Computed values

MoSe<sub>2</sub>Te<sub>2</sub>W in P3m1, vanadium at the W position, 1 out of 4 by SCAN (remark: doubtful: it includes the strain energy of another functional's geometry) → ΔE<sub>sub</sub> -0.73 eV